| formula | case | functional | remark | result |
|---|---|---|---|---|
| a-HfO2 with an OH site density of 6.7 sites/nm² | reaction [C4H4N]* + HfCl4 → Cl* + [C4H4N]HfCl3 at a full inhibitor layer of pyrrole (bound by pyrrole + OH* → C4H4N* + H2O; 3.3 per nm²), less one molecule per cell,, 1.19 nm² cell | rev-vdW-DF2//r2SCAN+rVV10 | not checked against measurements; one patch of a glass that a learned potential made; the separated products may be too high | reaction energy between isolated reactants and isolated products -0.08 eV |
| amorphous Al2O3 with 7.2 OH per nm² | full inhibitor layer of methoxytrimethylsilane (bound by SiMe3(OMe) + H* → SiC3H9* + CH4O), 1.11 nm² cell, 2.7 molecules per nm² | optB88-vdW//r2SCAN+rVV10 | r2SCAN+rVV10 missed its lab check on layers' densities and losses; one patch of a glass that a learned potential made; sensitive to the site; the slab has a lower form; this layer may not form | average energy change of the reaction per molecule -0.59 eV; reaction energy for reinstating the most weakly bound molecule in the layer -0.64 eV |
| CH3NHCH2 on the (0001) surface of ruthenium | - | RPBE//rev-vdW-DF2 | the same calculation in rev-vdW-DF2 missed its lab check | formation energy (gas-phase references: CH4, NH3, H2) 2.15 eV |
| a vacancy of Al paired with O in place of N at the 180° domain wall on (11-20) in wurtzite AlN | the armchair inversion boundary, charge -2, defect at (0.333, 0.667, 0) and (0.333, 0.667, -0.5) of the non-polar parent's cell, one defect per 107 Å² of wall | r2SCAN on r2SCAN+rVV10 geometries | not checked against measurements; the defect partly reverses its neighbours; uncorrected for its images' field, which can attract the wall | Eb to the domain wall (positive if attractive) 0.249 eV; absolute energy difference between the two domains 0.841 eV |
| vacuum-separated ZrO2 (001) slab containing 12 cation planes and constructed from the non-centrosymmetric orthorhombic structure (space group Pca2_1) | polar axis c, with 1 × (F⁻ added on the positive face and O replaced by F on the negative face) per 27 Å² cell | r2SCAN+rVV10 | not checked against measurements | surface energy per unit area (mean of both faces, relative to the crystal and free HF and H2O at 0 K) 1.20 J/m2; relative energy (references: monoclinic P21/c bulk, free HF and free H2O, 0 K) 201.3 meV per cation; energy of the parent bulk crystal relative to the bulk monoclinic (P21/c) phase 34.8 meV per cation; vacuum level offset ΔE_vac (positive polar face minus negative polar face) -0.66 eV |
| rocksalt Al0.75Sc0.25N co-doped with 4.17% Mg on the cation sublattice and 4.17% O on the anion sublattice | stress-free, one quasi-random Al34Sc12Mg2N46O2 cell | DFT-PBEsol | not checked against measurements | a-axis lattice constant 4.181 angstrom |
| amorphous phase of In-Ga-Zn-O with 1:1:2 cation stoichiometry | O atom (bonded to 2 Ga and 1 Zn at 1.84 to 2.04 Å), defect-free, quenched sample 3 | HSE06 on r2SCAN geometries | such values missed their lab check; a learned potential made the glass | C_Q (e²qQ/h) of ¹⁷O 5.27 MHz |
| gas-phase dissociative electron attachment e⁻ + Ru(acac)2(CO) → Ru(acac)(CO)⁻ + acac | acac: acetylacetonato | ωB97M-V//ωB97X-D3(BJ) | not checked against measurements; a ground state's spin is unsure | thermochemical reaction threshold ΔE(0 K) 2.60 eV |